First-principles data

tetragonal AlPdBa (P4/nmm) | r2SCAN+rVV10 | magnetization M 0.0 μ_B/atom